Formula, Space group, Functional, Remark, E_f [eV/atom]
Ga8S7Se, #8, rev-vdW-DF2, -, -0.72
AgAl2Au2Sr, #164, PET-OMat-S (machine-learned potential), -, -0.54
Ni2Si2Sr, #139, rMS-RPBEl, doubtful: it includes the strain energy of another functional's geometry, -0.47
Be4Li3NaSb4, #107, PET-OMAD-S (machine-learned potential), -, -0.21
Cd2O7Ta2, #12, r2SCAN meta-GGA, -, -2.44
LaOBr, P4/nmm, MS-PBEl, doubtful: it includes the strain energy of another functional's geometry, -3.04
A15 V3Pt, Pm-3n, r2SCAN+rVV10, -, -0.48
CaGa10Ru4Sr, #12, HSE06 hybrid DFT, -, -0.39
GeMn2SiSr, #63, r2SCAN meta-GGA, -, -0.43
Ca2Rh2Sb, #15, MACE-MPA-0 (machine-learned potential), -, -0.70
BiInS2, #11, GGA-PBEsol, -, -0.45
NiO6Y2Zn, #148, DFT-LDA, doubtful: it includes the strain energy of another functional's geometry, -2.59
Ru2PtNiAl4, P4/mmm, rev-vdW-DF2, doubtful: it includes the strain energy of another functional's geometry, -0.79
WC-type BRu, -, GGA-PBEsol, -, -0.36
Al5Ni3Pt2, #123, GGA-PBEsol, -, -0.78
Au3InPd3Sb, #6, MACE-MPA-0 (machine-learned potential), -, -0.26
Pt2SSe3, #6, rVV10, -, -0.37
BaCuSe3Y, #11, PET-OMat-S (machine-learned potential), -, -1.57
CrHfN4VZr, #25, r2SCAN meta-GGA, -, -1.46
BiCu4Ge2Hf4Sb3Si2, #42, r2SCAN meta-GGA, -, -0.27
C7Ta5TiW, #160, MACE-MPA-0 (machine-learned potential), -, -0.57
Co3Fe3Ni2, #166, r2SCAN meta-GGA, -, 0.02
Ba2O7Ta2, #12, MACE-MPA-0 (machine-learned potential), -, -3.12
Sc3FeC4, Immm, HSE06 hybrid DFT, doubtful: it includes the strain energy of another functional's geometry, -0.45